Simulation summary

| formula | system | method | remark | result |
|---|---|---|---|---|
| Cl adsorbed on clean Ru(10-10), coverage 6.5 nm⁻² | 0.92 nm² surface cell | r²SCAN+rVV10 | r2SCAN+rVV10's magnetism here may be an artefact | mean Bader charge of added Cl bonded to 3 Ru -0.45 e; mean Cl-Ru bond distance for added Cl coordinated to 3 Ru 2.466 angstrom |
| GaAs(110) surface carrying 17.7 adsorbed hydrogen atoms per nm², with no adsorbates beforehand | 1.35 nm² surface cell | r²SCAN+rVV10 | a rebuilt layer, which a real surface needn't reach | mean Bader charge of added H bonded to 1 As -0.21 e; mean H-As bond distance for added H coordinated to 1 As 1.509 angstrom |
| β-Si3N4(0001) with 6.0 OH and 6.0 NH per nm², after adsorbing 0.7 HCl per nm² | 1.50 nm² cell | r²SCAN+rVV10 | the starting surface has a lower form | mean Bader charge of added H bonded to 1 N 0.48 e; mean H-N bond distance for added H coordinated to 1 N 1.037 angstrom |
| fluorinated MgO(111) (13.1 bridging F nm⁻²) with 8.7 HF nm⁻² adsorbed | 0.92 nm² surface cell | r²SCAN+rVV10 | a rebuilt layer, which a real surface needn't reach | mean Bader charge of added H bonded to 1 O 0.60 e; mean H-O bond distance for added H coordinated to 1 O 0.967 angstrom |
| HF-covered rutile SnO2(110) (2.3 HF/nm², initially bare) | 1.29 nm² surface cell | r²SCAN+rVV10 | sensitive to the slab's thickness | mean Bader charge of added H bonded to 1 O 0.65 e; mean H-O bond distance for added H coordinated to 1 O 0.981 angstrom |
| initially bare (111) surface of Cu2O after replacing 2.4 O per nm² with 2 Cl each | 1.24 nm² surface cell | r²SCAN+rVV10 | a rebuilt layer, which a real surface needn't reach | mean Bader charge of added Cl bonded to 2 Cu -0.52 e; mean Cl-Cu bond distance for added Cl coordinated to 2 Cu 2.195 angstrom |
| N adsorbed on clean Ag(111), coverage 3.5 nm⁻² | 0.86 nm² surface cell | r²SCAN+rVV10 | a rebuilt layer, which a real surface needn't reach | mean Bader charge of added N bonded to 4 Ag -0.92 e; mean N-Ag bond distance for added N coordinated to 4 Ag 2.123 angstrom |
| initially bare W(110), after adsorbing 3.5 N per nm² | 0.85 nm² cell | r²SCAN+rVV10 | - | mean Bader charge of added N bonded to 3 W -1.36 e; mean N-W bond distance for added N coordinated to 3 W 2.060 angstrom |
| Cl adsorbed on clean Ir(100), coverage 20.4 nm⁻² | 1.18 nm² surface cell | r²SCAN+rVV10 | a rebuilt layer, which a real surface needn't reach; r2SCAN+rVV10's magnetism here may be an artefact | mean Bader charge of added Cl bonded to 1 Ir -0.28 e; mean Cl-Ir bond distance for added Cl coordinated to 1 Ir 2.261 angstrom |
| hexagonal La2O3 (0001), bare before modification, with 3.3 O/nm² substituted by 2 Cl each | 1.20 nm² surface cell | r²SCAN+rVV10 | a rebuilt layer, which a real surface needn't reach | mean Bader charge of added Cl bonded to 3 La -0.74 e; mean Cl-La bond distance for added Cl coordinated to 3 La 2.933 angstrom |
| (001) surface of hydroxylated monoclinic ZrO2, 7.5 bridging OH groups per nm², following adsorption of 7.5 HF per nm² | 1.07 nm² surface cell | r²SCAN+rVV10 | a rebuilt layer, which a real surface needn't reach | mean Bader charge of added F bonded to 1 Zr -0.77 e; mean F-Zr bond distance for added F coordinated to 1 Zr 2.058 angstrom |
| fluorinated anatase TiO2(101), with 5.2 terminal F and 5.2 bridging F per nm², after adsorbing 3.4 HF per nm² | 1.16 nm² surface cell | r²SCAN+rVV10 | a rebuilt layer, which a real surface needn't reach | mean Bader charge of added F bonded to 1 Ti -0.62 e; mean F-Ti bond distance for added F coordinated to 1 Ti 1.778 angstrom |
| initially bare tetragonal SrTiO3(001), SrO-ended, after adsorbing 0.8 HCl per nm² | 1.21 nm² cell | r²SCAN+rVV10 | - | mean Bader charge of added H bonded to 1 O 0.57 e; mean H-O bond distance for added H coordinated to 1 O 0.977 angstrom |
| Cl adsorbed on clean Rh(111), coverage 12.1 nm⁻² | 0.75 nm² surface cell | r²SCAN+rVV10 | a rebuilt layer, which a real surface needn't reach; r2SCAN+rVV10's magnetism here may be an artefact | mean Bader charge of added Cl bonded to 2 Rh -0.36 e; mean Cl-Rh bond distance for added Cl coordinated to 2 Rh 2.360 angstrom |
| O adsorbed at 14.4 per nm² on H-terminated Ge(111) (one H on each top Ge) | 1.25 nm² surface cell | r²SCAN+rVV10 | a rebuilt layer, which a real surface needn't reach | mean Bader charge of added O bonded to 2 Ge -1.28 e; mean O-Ge bond distance for added O coordinated to 2 Ge 1.775 angstrom |
| initially bare Co(0001), after adsorbing 6.3 H per nm² | 0.63 nm² cell | r²SCAN+rVV10 | - | mean Bader charge (added H bonded to 3 Co, in an hcp hollow) -0.36 e; mean H-Co bond length (added H bonded to 3 Co, in an hcp hollow) 1.745 Å |